First-principles data

According to r2SCAN+U, Co7Sb2O12 (space group C2) has a ΔEf of -1.43 eV atom⁻¹.
According to r2SCAN, IrCoBaGe2 (space group I-4m2, #119) has a ΔEf of -0.50 eV atom⁻¹.
According to r2SCAN, CsBaSiO4H (space group P21, #4) has a ΔEf of -2.53 eV atom⁻¹.
At the r2SCAN+rVV10 level, Ca4AsSe2I (space group P2/m, #10) shows a ΔEf of -1.93 eV atom⁻¹.
According to r2SCAN, AgZrSc4 (space group P4/mmm, #123) has a ΔEf of -0.04 eV atom⁻¹.
According to r2SCAN+U, Cu3Mo4O12 (space group R-3) has a ΔEf of -1.64 eV atom⁻¹.
At the r2SCAN level, IrRuSrSi2 (space group I-4m2, #119) shows a ΔEf of -0.87 eV atom⁻¹.
At the r2SCAN+rVV10 level, C30H28N4 (space group P-1, #2) shows a ΔEf of 0.00 eV atom⁻¹.
At the r2SCAN level, In2CaF8 (space group C2/m, #12) shows a ΔEf of -3.17 eV atom⁻¹.
At the r2SCAN level, Co3Nb2B2 (space group C2/m, #12) shows a ΔEf of -0.42 eV atom⁻¹.
According to r2SCAN, PdLaSi (space group I41md, #109) has a ΔEf of -0.99 eV atom⁻¹.
According to r2SCAN, Ga4AgSr2Ge3 (space group P-4m2, #115) has a ΔEf of -0.35 eV atom⁻¹.
According to r2SCAN, La3Rh2PtIn3 (space group P-62m) has a ΔEf of -0.90 eV atom⁻¹.
At the r2SCAN level, Cu4Pt2Pd5 (space group C2/m, #12) shows a ΔEf of -0.09 eV atom⁻¹.
According to r2SCAN, Al4Ga2Ba (space group Cmmm, #65) has a ΔEf of -0.26 eV atom⁻¹.
At the r2SCAN level, K3EuGe2O7 (space group P63/mmc) shows a ΔEf of -2.19 eV atom⁻¹.